DFT results

We ran r2SCAN on GaN covered by a-La0.9B0.1O1.5 (remark: a learned potential made the glass) and found that its dielectric layer mass density is 5.810 g/cm³ and its ion-clamped dielectric constant of the insulator is 3.988.

We ran r2SCAN on amorphous Lu0.8Si0.2O1.6 on GaAs (remark: a learned potential made the glass; this method failed its lab check) and found that its dielectric layer mass density is 7.930 g/cm³ and its ion-clamped dielectric constant of the insulator is 3.351.

When 4H-SiC covered by a-Sc0.6B0.4O1.5 is calculated with r2SCAN (remark: a learned potential made the glass), the dielectric layer mass density is 2.777 g/cm³ and the ion-clamped dielectric constant of the insulator is 3.118.

We ran r2SCAN on 3C-SiC covered by a-Si0.6Y0.4O1.8 (remark: a learned potential made the glass; this method failed its lab check) and found that its dielectric layer mass density is 3.371 g/cm³ and its ion-clamped dielectric constant of the insulator is 2.728.

We ran r2SCAN on GaAs covered by a-Y0.6Nb0.4O1.9 (remark: a learned potential made the glass; this method failed its lab check) and found that its dielectric layer mass density is 4.662 g/cm³ and its ion-clamped dielectric constant of the insulator is 3.880.

We ran r2SCAN on GaN covered by a-Ba0.6Ti0.4O1.4 (remark: a learned potential made the glass) and found that its dielectric layer mass density is 4.466 g/cm³ and its ion-clamped dielectric constant of the insulator is 3.382.

We ran r2SCAN on Ge covered by a-P0.7Si0.3O2.35 (remark: a learned potential made the glass; this method failed its lab check) and found that its dielectric layer mass density is 1.936 g/cm³ and its ion-clamped dielectric constant of the insulator is 1.970.

When 4H-SiC covered by a-Zr0.7Nb0.3O2.15 is calculated with r2SCAN (remark: a learned potential made the glass), the dielectric layer mass density is 4.840 g/cm³ and the ion-clamped dielectric constant of the insulator is 4.393.

We ran r2SCAN on amorphous Ge2Nd2O7 on 4H-SiC (remark: a learned potential made the glass) and found that its dielectric layer mass density is 5.703 g/cm³ and its ion-clamped dielectric constant of the insulator is 3.557.

We ran r2SCAN on amorphous Lu2O3 on InP (remark: a learned potential made the glass; this method failed its lab check) and found that its dielectric layer mass density is 9.266 g/cm³ and its ion-clamped dielectric constant of the insulator is 3.665.

When InGaAs2 covered by a-Si0.6La0.4O1.8 is calculated with r2SCAN (remark: a learned potential made the glass; this method failed its lab check), the dielectric layer mass density is 4.076 g/cm³ and the ion-clamped dielectric constant of the insulator is 2.962.

We ran r2SCAN on GaAs covered by a-Ta0.6Ti0.4O2.3 (remark: a learned potential made the glass; this method failed its lab check) and found that its dielectric layer mass density is 5.520 g/cm³ and its ion-clamped dielectric constant of the insulator is 4.055.

When InAlAs2 covered by a-Al0.6Zr0.4O1.7 is calculated with r2SCAN (remark: a learned potential made the glass; this method failed its lab check), the dielectric layer mass density is 4.009 g/cm³ and the ion-clamped dielectric constant of the insulator is 3.429.

We ran r2SCAN on amorphous La0.6Y0.4O0.91N0.39 on GaN (remark: a learned potential made the glass) and found that its dielectric layer mass density is 5.330 g/cm³ and its ion-clamped dielectric constant of the insulator is 4.682.

We ran r2SCAN on amorphous Mg0.8Si0.2O0.87N0.22 on GaN (remark: a learned potential made the glass) and found that its dielectric layer mass density is 2.821 g/cm³ and its ion-clamped dielectric constant of the insulator is 3.033.

We ran r2SCAN on 1L-WS2 covered by a-Y0.7Al0.3O1.09N0.27 (remark: a learned potential made the glass; this method failed its lab check) and found that its dielectric layer mass density is 4.509 g/cm³ and its ion-clamped dielectric constant of the insulator is 3.971.

We ran r2SCAN on amorphous Ga0.6Y0.4O1.5 on SiGe (remark: a learned potential made the glass; this method failed its lab check) and found that its dielectric layer mass density is 4.951 g/cm³ and its ion-clamped dielectric constant of the insulator is 3.507.

We ran r2SCAN on SiGe covered by a-Mg0.6Hf0.4O0.85N0.37 (remark: a learned potential made the glass; this method failed its lab check) and found that its dielectric layer mass density is 6.297 g/cm³ and its ion-clamped dielectric constant of the insulator is 4.193.

When GaN covered by a-Nb0.5Ti0.5O1.37N0.59 is calculated with r2SCAN (remark: a learned potential made the glass), the dielectric layer mass density is 4.239 g/cm³ and the ion-clamped dielectric constant of the insulator is 6.501.

We ran r2SCAN on GaN covered by a-Ti0.6Al0.4O1.8 (remark: a learned potential made the glass) and found that its dielectric layer mass density is 3.137 g/cm³ and its ion-clamped dielectric constant of the insulator is 3.793.

We ran r2SCAN on 1L-MoS2 covered by a-La0.8Sc0.2O1.5 (remark: a learned potential made the glass; this method failed its lab check) and found that its dielectric layer mass density is 5.677 g/cm³ and its ion-clamped dielectric constant of the insulator is 4.173.

When 4H-SiC covered by a-Zr0.9Sn0.1O2 is calculated with r2SCAN (remark: a learned potential made the glass), the dielectric layer mass density is 5.399 g/cm³ and the ion-clamped dielectric constant of the insulator is 4.476.

When amorphous Lu0.8Hf0.2O1.6 on monolayer WS2 is calculated with r2SCAN (remark: a learned potential made the glass; this method failed its lab check), the dielectric layer mass density is 9.292 g/cm³ and the ion-clamped dielectric constant of the insulator is 3.752.

When 1L-MoSe2 covered by a-Sn0.8Zr0.2O2 is calculated with r2SCAN (remark: a learned potential made the glass; this method failed its lab check), the dielectric layer mass density is 5.962 g/cm³ and the ion-clamped dielectric constant of the insulator is 4.070.

When GaN covered by a-GeO1.45N0.36 is calculated with r2SCAN (remark: a learned potential made the glass), the dielectric layer mass density is 3.905 g/cm³ and the ion-clamped dielectric constant of the insulator is 3.060.

When GaN covered by a-Be2Pr2O5 is calculated with r2SCAN (remark: a learned potential made the glass), the dielectric layer mass density is 5.393 g/cm³ and the ion-clamped dielectric constant of the insulator is 3.715.

When amorphous B0.9Ti0.1O1.55 on GaN is calculated with r2SCAN (remark: a learned potential made the glass), the dielectric layer mass density is 1.670 g/cm³ and the ion-clamped dielectric constant of the insulator is 2.120.

When GaN covered by a-Al0.6Be0.4O1.3 is calculated with r2SCAN (remark: a learned potential made the glass), the dielectric layer mass density is 2.639 g/cm³ and the ion-clamped dielectric constant of the insulator is 2.576.

We ran r2SCAN on Si covered by a-Zr0.6La0.4O1.8 (remark: a learned potential made the glass; this method failed its lab check) and found that its dielectric layer mass density is 5.689 g/cm³ and its ion-clamped dielectric constant of the insulator is 4.387.

When Ge covered by a-La0.7Al0.3O0.91N0.39 is calculated with r2SCAN (remark: a learned potential made the glass; this method failed its lab check), the dielectric layer mass density is 5.341 g/cm³ and the ion-clamped dielectric constant of the insulator is 4.471.

When 4H-SiC covered by a-Ti0.6Be0.4O1.16N0.29 is calculated with r2SCAN (remark: a learned potential made the glass), the dielectric layer mass density is 3.389 g/cm³ and the ion-clamped dielectric constant of the insulator is 5.119.

We ran r2SCAN on 4H-SiC covered by a-Sr0.6La0.4O1.2 (remark: a learned potential made the glass) and found that its dielectric layer mass density is 4.773 g/cm³ and its ion-clamped dielectric constant of the insulator is 3.471.